Calculated properties

formula; space group; case; theory; remark; E(α = 1 μm⁻¹) [eV]
orthorhombic Ba2CaO15Sr2Ti5; Amm2; -; r2SCAN with independent particles and HSE06's gap, where absorption reaches 1 per μm; by direct transitions alone, 0.60 eV above the indirect gap; 4.27
BaAg2SiS4; I222; gap: HSE06, wavelength: 589, thickness: 500; r2SCAN+rVV10 with independent particles and HSE06's gap, where absorption reaches 1 per μm; by direct transitions alone, 1.30 eV above the indirect gap; 3.24
Ga2SiTe; I-42d; gap: HSE06, wavelength: 2000, thickness: 500; r2SCAN with independent particles and HSE06's gap, where absorption reaches 1 per μm; by direct transitions alone, 0.31 eV above the indirect gap; 1.75
orthorhombic O4PbSr2; Cmce; gap: HSE06, wavelength: 589, thickness: 500; r2SCAN with independent particles and HSE06's gap, where absorption reaches 1 per μm; 0.51 eV above the gap; 3.21
monoclinic Al2Cu2SSe3; C2; -; r2SCAN with independent particles and HSE06's gap, where absorption reaches 1 per μm; -; 2.64
monoclinic CdP4; P21/c; -; r2SCAN with independent particles and HSE06's gap, where absorption reaches 1 per μm; by direct transitions alone, 0.33 eV above the indirect gap; 1.35
orthorhombic S3Sb2; Pnma; -; r2SCAN with independent particles and HSE06's gap, where absorption reaches 1 per μm; -; 1.88
β-Ga2O3; C2/m; -; r2SCAN with independent particles and HSE06's gap, where absorption reaches 1 per μm; -; 4.26
monoclinic Ni2O9V4; Cc; gap: HSE06, wavelength: 589, thickness: 50; r2SCAN+U with independent particles and HSE06's gap, where absorption reaches 1 per μm; -; 1.63
KNaNbOF5; P4/nmm; -; r2SCAN with independent particles and HSE06's gap, where absorption reaches 1 per μm; -; 6.62
triclinic Br2Cl3Mo; P-1; -; r2SCAN+U+rVV10 with independent particles and r2SCAN+U+rVV10's gap, where absorption reaches 1 per μm; by direct transitions alone, 0.12 eV above the indirect gap; 0.58
tetragonal CuLaOTe; P4/nmm; -; r2SCAN with independent particles and HSE06's gap, where absorption reaches 1 per μm; -; 2.38
rhombohedral Bi2MgO6Sn; R3; gap: HSE06, wavelength: 589, thickness: 500; r2SCAN with independent particles and HSE06's gap, where absorption reaches 1 per μm; by direct transitions alone, 0.22 eV above the indirect gap; 4.57
tetragonal MgMnTe2; P-4m2; gap: HSE06, wavelength: 589, thickness: 200; r2SCAN with independent particles and HSE06's gap, where absorption reaches 1 per μm; -; 3.30
low-temperature O5V3; -; -; r2SCAN+U with independent particles and r2SCAN+U's gap, where absorption reaches 1 per μm; by direct transitions alone, 0.17 eV above the indirect gap; 0.73
triclinic S3Sb16Se21; P-1; -; r2SCAN with independent particles and HSE06's gap, where absorption reaches 1 per μm; -; 1.49